First-principles data

V₂In intermetallic in I4/mmm; HISS; calculated electronic band gap: 0.00 eV